Computed values

Formula & Symmetry & Functional & Result \\
\hline
cubic As$_{4}$K$_{6}$Mg$_{3}$S$_{12}$ & P$\bar{4}$3m & hybrid DFT (HSE06) & net magnetization 0.00 μB per atom \\
rhombohedral Ba$_{3}$In$_{2}$Se$_{6}$Sr$_{2}$ & R$\bar{3}$m & DFT (r2SCAN) & D$_{calc}$ 5.00 g/cc; ΔE vs. competing phases 32 meV atom⁻¹; cohesive energy (E$_{coh}$) 4.19 eV/atom \\
tetragonal Ni$_{5}$SiTe$_{2}$ & I4/mmm & r2SCAN+rVV10 & modulus of elasticity in shear 40 GPa; Young's modulus 96 GPa \\
MnTiO4 & Cmmm & derived from displacements and Berry phases for the dielectric response (r2SCAN+U) & frequency of the softest polar mode 158 cm-1 \\